Computed values

| Formula | Symmetry | Case | Functional | Remark | Result |
|---|---|---|---|---|---|
| amorphous In-Ga-Zn-O (In:Ga:Zn = 1:3:2) | - | O atom (neighbours Ga at 1.83 Å (which has 4 O), Zn at 1.95 Å (4 O), Zn at 1.95 Å (4 O)), quenched sample no. 5, free of defects | r²SCAN | not checked against measurements; a learned potential made the glass | initial-state contribution to the O 1s binding energy shift from the average over O atoms in the defect-free film -0.38 eV |
| a-InGaZnO4 obtained at a quenching rate of 270 K ps⁻¹ | - | In atom (with a share of the trapped electrons; neighbours O at 2.04, 2.14, 2.32 and 2.46 Å; nearest metal In at 2.84 Å; 3.39 Å from the defect) at interstitial H (charge -1; as a hydroxyl; nearest metals Ga at 2.3 Å, Ga at 2.3 Å, Zn at 2.4 Å, Zn at 2.5 Å and In at 3.2 Å) | r²SCAN ΔSCF | not checked against measurements; a learned potential made the glass; metals trap two of the electrons, and in HSE06 such forms are almost never as stable as charge +1; includes a lasting rearrangement of the glass; without the cell's charged background, about 0.2 eV higher per unit of positive charge | core-electron binding energy shift ΔCEBE of In 3d from the In mean in the defect-free film -0.36 eV |
| one K atom on free-standing graphene with a six-atom hole (one ring) whose 6 rim atoms each carry one F | - | - | RPBE on r²SCAN+rVV10 geometries | the same calculation in r2SCAN+rVV10 missed its lab check | binding energy at the global-minimum site with respect to the free atom, positive if bound 1.17 eV; ΔETS for atom permeation, referenced to the gas-phase atom 0.79 eV; energy at the most stable site relative to an adatom on the pristine sheet -0.28 eV; transition-state energy of through-layer migration, adatom on the pristine layer as reference 1.68 eV |
| gas-phase reaction HfCpCl3 + Si(NH2)(OSiH3)3 → Hf(NH2)Cl3 + Si(OSiH3)3(cyclo[CHCHCHCHCH]) | - | second reactant: a molecular model of an amino group on oxide; surface modeled: silicon oxynitride | transition-state theory with Eckart tunneling on r²SCAN-D4//ωB97X-D3(BJ) | not checked against measurements; another of the model's groups binds in the highest saddle, which may lie too low | base-10 logarithm of the limiting high-pressure rate constant k∞ in cm³ molecule⁻¹ s⁻¹ at 100 °C -33.5; base-10 logarithm of the limiting high-pressure rate constant k∞ in cm³ molecule⁻¹ s⁻¹ at 200 °C -30.4; base-10 logarithm of the limiting high-pressure rate constant k∞ in cm³ molecule⁻¹ s⁻¹ at 300 °C -28.3; base-10 logarithm of the limiting high-pressure rate constant k∞ in cm³ molecule⁻¹ s⁻¹ at 400 °C -26.8 |
| electron-impact fragmentation of SiFClBr gas into the cation SiFCl⁺ and the atomic anion Br⁻ | - | - | ωB97M-V//ωB97X-D3(BJ) | not checked against measurements | thermochemical threshold at 0 K 8.72 eV |
| reaction Ni(iPr-amd)2* → Ni(CH3CH(CH2)NC(CH3)NCH(CH3)CH3)(iPr-amd)* + H* on Al/Ni-terminated NiAl(110) precovered with 8.5 H per nm² | - | 1.64 nm² cell, iPr-amd: N,N'-diisopropylacetamidinate | optB88-vdW//rev-vdW-DF2 | the same calculation in rev-vdW-DF2 missed its lab check on clean surfaces' barriers; any barrier to entering the layer is left out | transition-state energy referenced to the vapour-phase reactant -0.11 eV |
| polar orthorhombic (Pca21) ZrO2 with Ga on 3.12% of the cation sites and Nb on 3.12% of the cation sites | - | stress-free, one quasi-random Zr30GaNbO64 cell, uniform polarization reversal through the tetragonal structure | LDA | not checked against measurements | ferroelectric switching barrier 27.3 meV per formula unit; ΔE(reversed − initial), same dopant site occupancy 0.2 meV per formula unit; switched charge density along c divided by two (Ps) 54.6 μC/cm2 |
| perovskite SrTiO3 with 3 Sr replaced by Ba in a supercell of 4 formula units | - | lowest arrangement found, (001) film at -1% biaxial strain, space group Pm, pseudocubic axes a ≤ b | PBEsol on r²SCAN+rVV10 geometries | this method missed its lab check; functionals give different space groups; for one orientation of the dopants | aa component of the electronic dielectric tensor 6.30; clamped-ion permittivity along the b axis 6.30; optical dielectric constant along the c axis 5.70 |
| amorphous In-Ga-Zn oxide (In:Ga:Zn = 2:1:1) | - | O atom (bonded to 4 In at 2.13 to 2.38 Å), defect-free, quenched sample 7 | r²SCAN with semicore states | such values missed their lab check; a learned potential made the glass; the sign means little, as η is near 1 | ¹⁷O quadrupolar coupling constant C_Q 0.86 MHz |
| splitting of surface-bound Al(CH3CH(CH2)CH3)2(Me-amd) into the adsorbates Al(CH3CH(CH2)CH3)2 and Me-amd on RhAl(110) terminated by a mixed Al–Rh layer | - | Me-amd: N,N'-dimethylacetamidinate | harmonic transition-state theory on RPBE//rev-vdW-DF2 | - | log10 of the reverse rate coefficient in s⁻¹ per surface site at 300 °C, for unit coverages of the reacting species 6.2; log10 of the reactive sticking coefficient at 300 °C -14.7 |
| interstitial Zn atom in normal-density a-SiO2 generated by bond switching | - | averaged over the lowest-energy site in each cell | DD-PBE0 on r²SCAN geometries | not checked against measurements; the glass is a bond-switching model | charge-state transition level (2+/0) referenced to the VBM 5.30 eV |
| GaN(0001) surface with spectator H adatoms away from the reaction site | - | reaction OH* + H* → H2O(g) (recombinative desorption) at two neighbouring top atoms (Ga-OH and Ga-H), 3/4 ML H, 1.05 nm² supercell | r²SCAN+rVV10 | - | d(O–H) at the TS (bond formed) 1.20 Å; R(Ga-H) in the transition-state geometry, bond broken 1.92 Å; R(Ga-O) in the transition-state geometry, bond broken 1.94 Å; νi(TS), lower bound 840 cm-1 |
| pristine monoclinic ZrO2(-111) | - | C atom (in C5H7O2; bonded to H and 2 C) of reacted acetylacetone (enol) (split into C5H7O2 (on Zr) and H (on O)), θ = 0.75 nm⁻² | r²SCAN ΔSCF on r²SCAN+rVV10 geometries | its lab check passed, but had no case like this; other products may be lower | BE(C 1s) relative to E_vac of the surface prior to adsorption (single-line experimental calibration) 289.38 eV |
| alpha-quartz SiO2 | P3221 | Al on Si's site next to interstitial F, charge -1, spin 1/2, about C1 symmetry, nucleus: Si with 4 O at 1.63 to 1.70 Å and 1 F at 1.75 Å, 1.7 Å from the atom with the most spin | DD-PBE0 on HSE06 geometries | - | spin density integrated over the atom's Voronoi cell -0.015 electrons |
| gas-phase dissociative electron attachment e⁻ + SiMe3(OiPr) → SiMe3⁻ + OiPr | - | - | B2GP-PLYP-D3(BJ)//ωB97X-D3(BJ) | not checked against measurements | thermochemical threshold at 0 K 4.35 eV |
| adlayer of acac on Al-terminated θ-CuAl2(001) | - | 1.46 nm² cell, acac: acetylacetonate | r²SCAN+rVV10//rev-vdW-DF2 | not checked against measurements; the surface itself rearranges; may be too high, as it was run without spin | average formation energy per adsorbate at a coverage of 1.4 nm⁻², relative to gas-phase CH4, H2O and H2 2.99 eV; average formation energy per adsorbate at a coverage of 2.7 nm⁻², relative to gas-phase CH4, H2O and H2 3.00 eV; average formation energy per adsorbate at a coverage of 3.4 nm⁻², relative to gas-phase CH4, H2O and H2 3.46 eV |
| formation of cyclo[CH(SiI2)CHCHCHCH]* and I* from cyclo[CH(SiI3)CHCHCHCH]* on the Si termination of MnP-type RhSi(011) (lattice constants b < a < c) | - | - | RPBE//rev-vdW-DF2 | the barrier may be too low, as DFT didn't follow the whole path | barrier height from the adsorbed reactant to the transition state 0.93 eV; transition-state energy referenced to the vapour-phase reactant 0.87 eV |
| gaseous SiMeF3 | - | - | PBE0-D3(BJ) | - | Si-C internuclear separation (center-ligand) 1.827 Å; Si-F internuclear separation (center-ligand) 1.579 Å; partial charge on the central Si from IAO population analysis 1.95 e; q_Bader(Si), central atom 3.21 e |
| amorphous In-Ga-Zn oxide (In:Ga:Zn = 3:1:2) | - | O atom (bonded to 1 In, 1 Ga and 2 Zn; 3.56 Å from the defect) at interstitial H (charge -1; as a hydroxyl; nearest metals Ga at 2.4 Å, In at 2.6 Å, Zn at 2.7 Å, In at 2.7 Å and In at 2.9 Å) | r²SCAN | such values missed their lab check; a learned potential made the glass; metals trap two of the electrons, and in HSE06 such forms are almost never as stable as charge +1; includes a lasting rearrangement of the glass | ¹⁷O quadrupolar coupling constant C_Q -2.10 MHz; electric field gradient asymmetry parameter 0.64 |
| LaRuGe3 (lanthanum ruthenium germanide) | No. 107 | r2SCAN-relaxed structure | r²SCAN + Boltzmann transport with a constant mean free path | this method missed its lab check; the bands' parts of the mean Hall coefficient nearly cancel, so unequal scattering could change even its sign | normal Hall coefficient at 295 K (low field along a, negative for n-type conduction) 0.014 ×10⁻¹⁰ m³/C; ordinary Hall coefficient R0 in the low-field limit (T = 295 K, H ∥ c, negative for electrons) 1.80 ×10⁻¹⁰ m³/C; ordinary Hall effect (OHE) coefficient averaged over orientations at 295 K (weak field, negative for electrons) 0.608 ×10⁻¹⁰ m³/C |
| second transition state in the aqueous cleavage of the Si-F bond of Si(OH)3-F by HO2⁻ (keeping its O-O bond) | - | 3 further explicit waters, etchant at 1 mol/L, associative path; at this point: Si-F breaks | B3LYP-D4/C-PCM | - | interatomic distance r(Si-F) for the bond to the departing group 2.260 Å; modulus of the imaginary frequency ωi 190 cm-1 |
| PF2⁺ + F dissociation pathway of isolated PF3⁺ | - | - | ωB97M-V//ωB97X-D3(BJ) | not checked against measurements | energy change on dissociation at 0 K 2.98 eV |
| SiH(SiH3)2-H + H3PO4 (Si-H cleavage in water, Si cluster model) | - | with 3 extra water molecules treated explicitly, 1 mol L⁻¹ etchant, direct pathway involving no adduct | DLPNO-CCSD(T)/CBS//B3LYP-D4 plus ωB97M-V/SMD solvation | this method missed its lab check; the change with temperature is unreliable | log10(k_Eyring/s⁻¹) per bond at 80 °C with 1 mol/L etchant -7.6; log10(k_Eyring/s⁻¹) per bond at 160 °C with 1 mol/L etchant -5.5 |
| near-interface Si dangling bond backed by three N, Si3N4 on the polar faces of Al0.25Ga0.75N | - | 1.0 Å deep in a-Si3N4 on N-face Al0.25Ga0.75N (000-1), interface 2 | HSE06 | one site in one model; this method missed its lab check | Fermi-contact term A_iso for Si-29, atom of highest spin density, q = 0 -945.3 MHz |